Formula; Symmetry; Case; Method; Calculated energy gap [eV]
NbW2MoS8; P3m1, trigonal; (0001) plane strained biaxially by -0.5%; r2SCAN+D3(BJ); 0.00